{"compound": "scandium aluminum germanide (ScAlGe)", "space_group": "I4/mmm", "system": "(001) slab, slab thickness = 13.7 Å", "method": "PET-OMat-S (machine-learned potential)", "surface energy γ [J/m²]": 0.8}
{"compound": "scandium manganese germanide (Sc2MnGe2)", "space_group": "P4/mbm", "system": "Mo incorporated on the Mn sublattice, 1 in every 6 substituted", "method": "DFT (PBEsol)", "remark": "not the ground state", "substitution energy E_sub [eV]": 0.1}
{"compound": "barium lanthanum yttrium oxide (Ba3LaY3O9)", "space_group": "R3", "method": "HSE06 hybrid DFT", "theoretical density [g/cm³]": 5.660, "average nearest-neighbor distance [angstrom]": 2.313, "a-axis length [angstrom]": 6.111, "c-axis lattice parameter [angstrom]": 26.17, "average distance between Y and its 6 nearest neighbours [angstrom]": 2.293, "average distance between La and its 6 nearest neighbours [angstrom]": 2.419}
{"compound": "Ca2Pt7GaP3", "space_group": "F222", "system": "Se substituting for P (4-fold site), 1 in 12", "method": "DFT (PBEsol)", "remark": "doubtful: it relaxed to a cell whose proportions differ from the given one's by over 8%", "substitution energy E_sub [eV]": 0.8}
{"compound": "intermetallic Pt8CoAuZn6", "space_group": "Cmmm", "method": "DFT (PBEsol)", "remark": "doubtful: it relaxed to a cell whose proportions differ from the given one's by over 8%", "net magnetization [μB/atom]": 0.1}
{"compound": "thallium copper titanium selenide (TlCuTiSe3)", "space_group": "P2_1/m", "method": "HSE06 hybrid DFT", "absorption edge at α = 10 μm⁻¹ [eV]": 1.802, "reflectance at 589 nm [%]": 37.87, "optical constant n at 589 nm": 3.918, "589 nm extinction coefficient": 1.018, "optical constant n at 193 nm": 1.695, "193 nm extinction coefficient": 1.881}
{"compound": "In4Ga4SeTe7", "space_group": "Pm", "system": "neutral In-on-Ga antisite (site 2 of 4), relative to the pure elements, supercell of 32 atoms", "method": "r²SCAN+rVV10", "remark": "doubtful: it includes the strain energy of another functional's geometry", "E_form [eV]": -0.1}
{"compound": "intermetallic PdNiSn", "space_group": "P2_1/m", "system": "(001) slab, slab thickness = 12.4 Å", "method": "SG4", "mean density of states in a window of roughly ±0.2 eV centred on EF [states/eV per atom]": 0.425}
{"compound": "CoNi", "space_group": "P-6m2", "system": "Au substituting for Ni, 12.5% Au", "method": "DFT (PBEsol)", "a-axis length [angstrom]": 2.483, "c-axis lattice parameter [angstrom]": 4.058, "⟨dNN⟩ (dopant site, 12-fold coordination) [angstrom]": 2.539, "ΔV_atom/V_atom [%]": 4.244}
{"compound": "Ti2PdN", "space_group": "R-3m", "system": "neutral Ti-on-Pd antisite, 28-atom cell", "method": "DFT (PBEsol)", "remark": "doubtful: the average over energy may be far from the value at the Fermi level itself, and can even change the other way", "mean density of states in a window of roughly ±0.4 eV centred on EF [states/eV per atom]": 0.697}
{"compound": "intermetallic ZrPdAg", "space_group": "I4mm", "system": "(100) slab, slab thickness = 8.7 Å", "method": "r²SCAN+SOC", "remark": "doubtful: it includes the strain energy of another functional's geometry", "surface energy γ [J/m²]": 2.0}
{"compound": "Ga2Al3P5", "space_group": "C2", "method": "r2SCAN meta-GGA", "calculated E_gap [eV]": 1.9}
{"compound": "intermetallic HfNbAg", "space_group": "P4/nmm", "system": "(100) slab, slab thickness = 8.5 Å", "method": "HSE06 hybrid DFT", "mean density of states in a window of roughly ±0.2 eV centred on EF [states/eV per atom]": 0.635}
{"compound": "RbGaPH", "space_group": "P3m1", "system": "neutral vacant H site, 36 atoms per supercell", "method": "AM05", "total magnetic moment per cell [μB]": 0.926, "maximum local spin moment [μB]": 0.298}
{"compound": "Sr6SeTe5", "space_group": "C2/m", "method": "PET-MAD-S 1.6+D3(BJ) (machine-learned potential)", "bulk elastic modulus [GPa]": 38}
{"compound": "barium gallium silicide (Ba3Ga2Si4)", "space_group": "C2/m", "system": "(001) slab, slab thickness = 8.8 Å", "method": "r2SCAN meta-GGA", "average nearest-neighbor distance [angstrom]": 2.757, "height difference between the highest and lowest nuclei in the film [angstrom]": 6.718, "minimum interatomic distance [angstrom]": 2.431}
{"compound": "intermetallic Hf4IrZn3", "space_group": "Pmmm", "system": "neutral vacant Hf site (next to 6 Hf, 2 Ir and 6 Zn), 32 atoms per supercell", "method": "r²SCAN+SOC", "mean density of states in a window of roughly ±0.4 eV centred on EF [states/eV per atom]": 0.471}
{"compound": "intermetallic MgYbGa4", "space_group": "P-6m2", "system": "(11-20) slab, slab thickness = 10.9 Å", "method": "HSE12s", "remark": "doubtful: it includes the strain energy of another functional's geometry", "surface energy γ [J/m²]": 0.9}
{"compound": "aluminum manganese tungsten oxide (Al2MnWO8)", "space_group": "Cmmm", "system": "(010) slab, slab thickness = 9.7 Å", "method": "r²SCAN+rVV10", "VBM depth below vacuum [eV]": 7.2}
{"compound": "SbTeCl", "space_group": "P3m1", "system": "neutral Cl vacancy, 27-atom cell", "method": "DFT-LDA", "remark": "doubtful", "total magnetic moment per cell [μB]": 0.004, "maximum local spin moment [μB]": 0.000}
{"compound": "zirconium cobalt carbide (ZrCoC)", "space_group": "P-62m", "system": "(10-10) slab, slab thickness = 5.1 Å", "method": "HSE06 hybrid DFT", "remark": "doubtful: the cells may be in different spin or electronic states, so their differences needn't come from the stated change", "mean density of states in a window of roughly ±0.2 eV centred on EF [states/eV per atom]": 0.191, "spin polarisation of the electronic states near the Fermi level [%]": -0.98, "maximum local spin moment [μB]": 2.047}
{"compound": "Ca2Pd3Sb2", "space_group": "C2/m", "system": "neutral Sb-on-Ca antisite, 28-atom cell", "method": "HSE06 hybrid DFT", "mean density of states in a window of roughly ±0.4 eV centred on EF [states/eV per atom]": 0.281}
{"compound": "hafnium zirconium selenide (Hf2Zr3Se10)", "space_group": "P-1", "system": "As incorporated on the Se sublattice (site 3 of 5), 1 in every 20 substituted", "method": "DFT-LDA", "remark": "doubtful: it includes the strain energy of another functional's geometry", "substitution energy E_sub [eV]": 1.8}
{"compound": "silver copper gallium sulfide (AgCu2GaS4)", "space_group": "Pmn2_1", "system": "neutral vacant Ga site, 32 atoms per supercell", "method": "HSE06 hybrid DFT", "mean density of states in a window of roughly ±0.4 eV centred on EF [states/eV per atom]": 0.489}